- Y4GaCBi (Cmcm): DFT-r2SCAN plasma energy ħω_p 1.28 eV, square root of the mean-square Fermi velocity 3.78 ×10⁵ m/s, ρλ 120 ×10⁻¹⁶ Ω m², minimum unscreened plasma frequency 1.07 eV, highest plasma frequency ωp in any direction 1.59 eV, resistivity × MFP along the best axis 90.6 ×10⁻¹⁶ Ω m²
- MnAgAu2 (P4/mmm): DFT-r2SCAN magnetic moment 1.09 μ_B/atom
- Sr3Ir4Sn4 intermetallic (I-43m): DFT-r2SCAN ε2 at 3 eV excluding the intraband (Drude) term 13, ε2 at 5 eV excluding the intraband (Drude) term 7.7
- titanium nickel boride TiNiB3 (Cmcm): DFT-r2SCAN average volume per atom 8.3 Å3/atom